Task: estimate the r²SCAN+rVV10 result for one He atom in non-crystalline SnO2 (at one cell's bottleneck, in a ring of 5 Sn and 5 O atoms, centred 1.83 Å from the nearest atom of the undisturbed glass, closest contact He to O 2.13 Å) (remark: a learned potential made the glass).
Answer: length of the diffusive jump over the energy barrier 4.0 angstrom, largest net host-atom displacement for the hop across the barrier 0.3 angstrom, activation energy for that single hop out of the shallower well (coarser computational settings) 0.26 eV and single-hop migration barrier from the deeper site (coarser settings) 0.97 eV

Q: What does r²SCAN+rVV10 give for one N2 molecule in non-crystalline Na2Si2O5 (at one cell's bottleneck, in a ring of 3 Na, 3 Si and 6 O atoms, centred 1.04 Å from the nearest atom of the undisturbed glass, closest contact N to Na 2.43 Å) (remark: a learned potential made the glass; bonds of the glass change; a lower path may be missing)?
A: The length of the diffusive jump over the energy barrier is 3.2 angstrom, the largest net host-atom displacement for the hop across the barrier is 0.7 angstrom, the activation energy for that single hop out of the shallower well (coarser computational settings) is 0.00 eV and the single-hop migration barrier from the deeper site (coarser settings) is 1.08 eV.

Q: What does r²SCAN+rVV10 give for one H2O molecule in non-crystalline GeS2 (at one cell's bottleneck, centred 2.45 Å from the nearest atom of the undisturbed glass, closest contact H to S 2.22 Å) (remark: a learned potential made the glass)?
A: The length of the diffusive jump over the energy barrier is 5.1 angstrom, the largest net host-atom displacement for the hop across the barrier is 0.3 angstrom, the activation energy for that single hop out of the shallower well (coarser computational settings) is 0.37 eV and the single-hop migration barrier from the deeper site (coarser settings) is 0.44 eV.

Task: estimate the r²SCAN+rVV10 result for one Kr atom in phosphosilicate glass with one P to eight Si (modelled as Si32P4O74) (at one cell's bottleneck, in a ring of 9 Si, 1 P and 10 O atoms, centred 1.37 Å from the nearest atom of the undisturbed glass, closest contact Kr to O 2.73 Å) (remark: the glass is a bond-switching model).
Answer: length of the diffusive jump over the energy barrier 3.6 angstrom, largest net host-atom displacement for the hop across the barrier 1.8 angstrom, activation energy for that single hop out of the shallower well (coarser computational settings) 0.32 eV and single-hop migration barrier from the deeper site (coarser settings) 0.96 eV